DD-PBE0 on HSE06 geometries run on hexagonal La2O3 (space group P-3m1), Si on La's site next to a vacancy of O, charge +2, spin 1/2, on the O site with 6 La at a mean 2.73 Å, about Cs symmetry, nucleus: La with 7 O at 2.35 to 2.85 Å, 3.81 Å from the atom with the most spin, mean of 2 alike (remark: the isotropic part lacks core polarization) finished: isotropic part of the ¹³⁹La hyperfine tensor = 15.0 MHz, ¹³⁹La dipolar hyperfine term A_dip (A∥ = A_iso + 2A_dip) = 0.22 MHz